- bare Cu(100) as against amorphous SiO₂ with 4.1 × 10¹⁴ OH/cm², initial uptake of HfCl4 after the inhibitor (dimethylamino)trimethylsilane (100 Pa; a layer with a one-molecule gap in each cell wherever it stays), 10 Pa precursor partial pressure: transition-state theory on rev-vdW-DF2//r2SCAN+rVV10 (no better than guessing on published processes) (remark: this method missed its lab check on sticking probabilities; first steps on ideal surfaces, not a film's selectivity; one patch of a glass that a learned potential made; the limits are for a further step that takes 1 s or no time; the slab has a lower form; this approach missed its lab check on selectivity; uptake on Cu(100) is rough; uptake on SiO2 may be too high) lower bound on log10(r_uptake on Cu(100) / r_uptake on SiO₂) at 150 °C -3.4, lower bound on log10(r_uptake on Cu(100) / r_uptake on SiO₂) at 250 °C -5.0, log10(uptake rate on Cu(100) / uptake rate on SiO₂) at 150 °C, upper limit 3.1, log10(uptake rate on Cu(100) / uptake rate on SiO₂) at 250 °C, upper limit 3.4